Computed values

Q: What does GGA-PBEsol give for the (100) surface of Cu2GeSe2Te (Imm2) (6.1 Å film)?
A: The calculated band-gap energy is 0.0 eV.

Task: estimate the r²SCAN result for CoPt9Cu2 (P4/mmm).
Answer: DOS within ~0.4 eV of E$_{F}$ 0.821 states/eV per atom, spin polarization around the Fermi energy -8.74 % and largest single-site spin moment (m$_{max}$) 2.309 μ_B